First-principles data

Within HSE06, ZnFe₇N₂ (space group I4/mmm, No. 139) is found to have a net magnetic moment of 1.91 μB/atom.